Computed values

When Ca7NiIr2O12 (R32) is calculated with r²SCAN+U, the square root of the c-axis mean-square displacement (MSD) of O at 298 K is 0.086 angstrom and the √⟨u_⊥c²⟩ of O at 298 K is 0.094 angstrom. When BaAlGeH (P3m1, No. 156) is calculated with r²SCAN, the square root of the c-axis mean-square displacement (MSD) of Ba at 298 K is 0.100 angstrom, the √⟨u_⊥c²⟩ of Ba at 298 K is 0.090 angstrom, the square root of the c-axis mean-square displacement (MSD) of Al at 298 K is 0.093 angstrom, the √⟨u_⊥c²⟩ of Al at 298 K is 0.087 angstrom, the square root of the c-axis mean-square displacement (MSD) of Ge at 298 K is 0.114 angstrom and the √⟨u_⊥c²⟩ of Ge at 298 K is 0.081 angstrom. When Ni$_{2}$NbBO$_{6}$ (Pnma, No. 62) is calculated with r²SCAN+U, the rms vibrational amplitude of Ni in the a direction at 298 K is 0.063 angstrom, the rms displacement u$_{rms}$ of Ni along [010] at T = 298 K is 0.062 angstrom, the square root of the c-axis mean-square displacement (MSD) of Ni at 298 K is 0.066 angstrom, the rms vibrational amplitude of Nb in the a direction at 298 K is 0.053 angstrom, the rms displacement u$_{rms}$ of Nb along [010] at T = 298 K is 0.060 angstrom and the square root of the c-axis mean-square displacement (MSD) of Nb at 298 K is 0.054 angstrom. We ran r²SCAN+rVV10 on Cr$_{2}$TiTe$_{4}$ (chromium titanium telluride) (C2/m, No. 12) and found that its rms vibrational amplitude of Te in the a direction at 298 K is 0.092 angstrom, its rms displacement u$_{rms}$ of Te along [010] at T = 298 K is 0.086 angstrom and its square root of the c-axis mean-square displacement (MSD) of Te at 298 K is 0.086 angstrom. When Zn3InAlO6 (R3m) is calculated with r²SCAN, the square root of the c-axis mean-square displacement (MSD) of O at 298 K is 0.073 angstrom and the √⟨u_⊥c²⟩ of O at 298 K is 0.076 angstrom. We ran r²SCAN on ε-indium sulfide and found that its square root of the c-axis mean-square displacement (MSD) of In at 298 K is 0.109 angstrom, its √⟨u_⊥c²⟩ of In at 298 K is 0.097 angstrom, its square root of the c-axis mean-square displacement (MSD) of S at 298 K is 0.101 angstrom and its √⟨u_⊥c²⟩ of S at 298 K is 0.092 angstrom. When Zr2N2S (P-3m1) is calculated with r²SCAN, the square root of the c-axis mean-square displacement (MSD) of Zr at 298 K is 0.059 angstrom, the √⟨u_⊥c²⟩ of Zr at 298 K is 0.057 angstrom, the square root of the c-axis mean-square displacement (MSD) of N at 298 K is 0.066 angstrom, the √⟨u_⊥c²⟩ of N at 298 K is 0.068 angstrom, the square root of the c-axis mean-square displacement (MSD) of S at 298 K is 0.069 angstrom and the √⟨u_⊥c²⟩ of S at 298 K is 0.078 angstrom. We ran r²SCAN+U on pyroxene CaNiGe$_{2}$O$_{6}$ and found that its rms vibrational amplitude of Ca in the a direction at 298 K is 0.091 angstrom, its rms displacement u$_{rms}$ of Ca along [010] at T = 298 K is 0.079 angstrom, its square root of the c-axis mean-square displacement (MSD) of Ca at 298 K is 0.082 angstrom, its rms vibrational amplitude of Ni in the a direction at 298 K is 0.070 angstrom, its rms displacement u$_{rms}$ of Ni along [010] at T = 298 K is 0.072 angstrom and its square root of the c-axis mean-square displacement (MSD) of Ni at 298 K is 0.068 angstrom. We ran r²SCAN on Tb3FeGaS7 (P63) and found that its square root of the c-axis mean-square displacement (MSD) of Tb at 298 K is 0.093 angstrom, its √⟨u_⊥c²⟩ of Tb at 298 K is 0.093 angstrom, its square root of the c-axis mean-square displacement (MSD) of Fe at 298 K is 0.094 angstrom, its √⟨u_⊥c²⟩ of Fe at 298 K is 0.114 angstrom, its square root of the c-axis mean-square displacement (MSD) of Ga at 298 K is 0.078 angstrom and its √⟨u_⊥c²⟩ of Ga at 298 K is 0.093 angstrom. When NbP$_{2}$S$_{8}$ (P$\bar{4}$n2, No. 118) is calculated with r²SCAN, the square root of the c-axis mean-square displacement (MSD) of Nb at 298 K is 0.141 angstrom, the √⟨u_⊥c²⟩ of Nb at 298 K is 0.114 angstrom, the square root of the c-axis mean-square displacement (MSD) of P at 298 K is 0.158 angstrom, the √⟨u_⊥c²⟩ of P at 298 K is 0.121 angstrom, the square root of the c-axis mean-square displacement (MSD) of S at 298 K is 0.165 angstrom and the √⟨u_⊥c²⟩ of S at 298 K is 0.142 angstrom. We ran r²SCAN+rVV10 on Cd3TeSe2 (Fdd2) and found that its rms vibrational amplitude of Cd in the a direction at 298 K is 0.157 angstrom, its rms displacement u$_{rms}$ of Cd along [010] at T = 298 K is 0.152 angstrom, its square root of the c-axis mean-square displacement (MSD) of Cd at 298 K is 0.153 angstrom, its rms vibrational amplitude of Te in the a direction at 298 K is 0.139 angstrom, its rms displacement u$_{rms}$ of Te along [010] at T = 298 K is 0.134 angstrom and its square root of the c-axis mean-square displacement (MSD) of Te at 298 K is 0.135 angstrom. When BaCaF2 (R-3m) is calculated with r²SCAN, the square root of the c-axis mean-square displacement (MSD) of Ba at 298 K is 0.123 angstrom, the √⟨u_⊥c²⟩ of Ba at 298 K is 0.101 angstrom, the square root of the c-axis mean-square displacement (MSD) of Ca at 298 K is 0.099 angstrom, the √⟨u_⊥c²⟩ of Ca at 298 K is 0.140 angstrom, the square root of the c-axis mean-square displacement (MSD) of F at 298 K is 0.111 angstrom and the √⟨u_⊥c²⟩ of F at 298 K is 0.127 angstrom. When MgBeSi$_{2}$P$_{4}$ (I$\bar{4}$, No. 82) is calculated with r²SCAN, the square root of the c-axis mean-square displacement (MSD) of P at 298 K is 0.080 angstrom and the √⟨u_⊥c²⟩ of P at 298 K is 0.080 angstrom. When chromium(II) phosphate (Cr$_{3}$(PO$_{4}$)$_{2}$) (P2$_{1}$/c, No. 14) is calculated with r²SCAN+U, the rms vibrational amplitude of O in the a direction at 298 K is 0.092 angstrom, the rms displacement u$_{rms}$ of O along [010] at T = 298 K is 0.082 angstrom and the square root of the c-axis mean-square displacement (MSD) of O at 298 K is 0.091 angstrom. We ran r²SCAN on tungsten aluminum boride MAB phase and found that its rms vibrational amplitude of B in the a direction at 298 K is 0.064 angstrom, its rms displacement u$_{rms}$ of B along [010] at T = 298 K is 0.066 angstrom and its square root of the c-axis mean-square displacement (MSD) of B at 298 K is 0.059 angstrom. We ran r²SCAN+rVV10 on CsTmSiS4 (P212121) and found that its rms vibrational amplitude of Cs in the a direction at 298 K is 0.211 angstrom, its rms displacement u$_{rms}$ of Cs along [010] at T = 298 K is 0.139 angstrom, its square root of the c-axis mean-square displacement (MSD) of Cs at 298 K is 0.124 angstrom, its rms vibrational amplitude of Tm in the a direction at 298 K is 0.096 angstrom, its rms displacement u$_{rms}$ of Tm along [010] at T = 298 K is 0.100 angstrom and its square root of the c-axis mean-square displacement (MSD) of Tm at 298 K is 0.109 angstrom.